Simulation summary

With TASK, we obtain for S_O near the interface of monolayer MoS2 capped with amorphous HfO2 (3-coordinated site (all Hf) in amorphous HfO2, 1.4 Å away from interface 2) (remark: one site in one model; one charge is only metastable; includes a wider rearrangement of the stack; the same calculation in HSE06 missed its lab check) a (+2/+1) charge transition level above the VBM of monolayer MoS2 of 1.93 eV.
Calculations on Mo_Al near the interface of monolayer MoS2 capped with amorphous Al2O3 (4-coordinated site (all O) in amorphous Al2O3, 5.0 Å away from interface 1) with TASK (remark: one site in one model; one charge is only metastable; the glass itself may hold the carrier; includes a wider rearrangement of the stack; not converged with the cell's size; the same calculation in HSE06 missed its lab check) yield a (+3/+2) charge transition level above the VBM of monolayer MoS2 of -0.05 eV.